Computed values

Ba7SrTi8O24 [I4mm], vacant Ti site (Va_Ti), growth environment most conducive to this defect, lattice site 8c (0.25, 0.25, 0.88); r²SCAN with HSE06 band edges (remark: By its imaginary polar vibration the perfect crystal would distort at 0 K, and these numbers are for the undistorted form); defect formation energy of the +2 charge state for EF at the valence band edge 3.32 eV; defect formation energy of the +1 charge state for EF at the valence band edge 3.62 eV; defect formation energy of the -1 charge state for EF at the valence band edge 5.58 eV; defect formation energy of the -2 charge state for EF at the valence band edge 7.35 eV; defect formation energy of the -4 charge state for EF at the valence band edge 8.39 eV